Calculated properties

MnSnSe3 [R3], +1% uniaxial strain along [0001]
functional: GGA-PBE
a-axis length: 6.764 Å
unit-cell parameter c: 18.90 Å
density ρ: 5.464 g/cm³
avg. NN distance r_NN: 2.590 Å
shortest center-to-vertex distance in the Sn coordination polyhedron: 2.801 Å
longest center-to-vertex distance in the Sn coordination polyhedron: 2.865 Å

GeSiS4 [P-4m2]
functional: SevenNet-l3i5+D3(BJ) (machine-learned potential)
atomic volume: 21.6 Å³ per atom

AgGa3 [Cmmm]
functional: r²SCAN
atomic volume: 17.5 Å³ per atom

cubic BaSnO3 [Pm-3m], started as P4mm
functional: PBE0
computed direct band gap: 3.698 eV
expt.: smallest direct gap 3.5 eV (cubic perovskite, approximate)

TiCr2NbO8 [Cmmm], on the lattice of TiRu2NbO8
functional: HSEsol
magnetic moment: 0.42 μ_B/atom

InSe, 2D slab, +4.8% biaxial strain in its plane
functional: rSCAN
VBM depth below vacuum: 6.07 eV

FeSi [F-43m]
functional: GGA-PBEsol
magnetic moment: 0.50 μ_B/atom
expt.: FeSi (phase not stated): saturation moment per atom 0.1 μB (5 K, disordered alloy, per Fe atom, magnetisation measurements)

Bi2Se [P-3m1], -2.4% biaxial strain in the (10-10) plane
functional: GGA-PBEsol
unit-cell parameter c: 23.39 Å
density ρ: 9.155 g/cm³
avg. NN distance r_NN: 2.984 Å
shortest center-to-vertex distance in the Se coordination polyhedron: 2.920 Å
longest center-to-vertex distance in the Se coordination polyhedron: 3.360 Å
out-of-plane strain normal to (10-10): 4.966 %